Compound, Space group, Functional, Magnetic moment [μB/atom]
N₅TaTi₄, C2/m, r2SCAN, 0.00
CsS₃ScZn, Cmcm, r2SCAN+rVV10, 0.00
In5GaO8, F-43m, r2SCAN+rVV10, 0.00
OSc₃Si, Pm-3m, PBEsol, 0.00